DFT results

bare cubic TaN(100), distorted, O atom (bonded to C and Si) of intact adsorbed Si(OEt)4, coverage 0.65 per nm² by r²SCAN+rVV10 (remark: the thin slab distorts; the surface is metastable, as it has a lower form) → bond distance R(O–C) 1.43 angstrom, bond distance R(O–Si) 1.65 angstrom, perpendicular height above the outermost heavy atom of the adsorbate-free substrate 3.4 angstrom
bare Ir(111), O atom (in C5H7CuO2; bonded to C and Cu; one of 2 alike) of the adsorbed product of the step Cu(acac)2 → Cu(acac)* + acac*, coverage 0.98 per nm² by r²SCAN+rVV10 (remark: the product may have lower forms) → bond distance R(O–C) 1.27 angstrom, bond distance R(O–Cu) 1.91 angstrom, perpendicular height above the outermost heavy atom of the adsorbate-free substrate 3.3 angstrom
clean h-La2O3(0001) surface, O atom (in C5H7O2; bonded to C, and to 2 La of the surface) of reacted acetylacetone (enol) (split into C5H7O2 (on La) and H (on O)), adsorbate coverage of 0.83 per nm² by r²SCAN+rVV10 (remark: other products may be lower) → bond distance R(O–C) 1.27 angstrom, min. O-La bond length (to surface) 2.58 angstrom, d_max(O–La) to the surface 3.09 angstrom, perpendicular height above the outermost heavy atom of the adsorbate-free substrate 1.4 angstrom
half-monolayer (2×1) phase of O in triply coordinated sites on Mo(110), O atom (in C9H21O3Ti; bonded to C and Ti, and to Mo of the surface) of reacted Ti(OiPr)4 (split into C9H21O3Ti (on Mo and O) and C3H7O (on Mo)), adsorbate coverage of 0.55 per nm² by r²SCAN+rVV10 (remark: other products may be lower) → bond distance R(O–C) 1.45 angstrom, bond distance R(O–Ti) 1.98 angstrom, oxygen–molybdenum bond distance to the surface 2.16 angstrom, perpendicular height above the outermost heavy atom of the adsorbate-free substrate 1.1 angstrom
hydroxylated monoclinic HfO2 (-111) facet with 2.3 terminal OH and 2.3 μ-OH groups per nm², O atom (bonded to C and Hf; one of 2 alike) of intact adsorbed Hf(OtBu)4, adsorbate coverage of 0.57 per nm² by r²SCAN+rVV10 → bond distance R(O–C) 1.42 angstrom, bond distance R(O–Hf) 1.93 angstrom, perpendicular height above the outermost heavy atom of the adsorbate-free substrate 1.9 angstrom
clean C54-TiSi2(001), O atom (in C6MoO5; bonded to C, and to Ti of the surface) of reacted Mo(CO)6 (split into C6MoO5 (on Si and Ti) and O (on Si and Ti)), adsorbate coverage of 0.64 per nm² by r²SCAN+rVV10 (remark: the thin slab distorts; the surface is metastable, as it has a lower form; other products may be lower) → bond distance R(O–C) 1.18 angstrom, oxygen–titanium bond distance to the surface 2.26 angstrom, perpendicular height above the outermost heavy atom of the adsorbate-free substrate 2.3 angstrom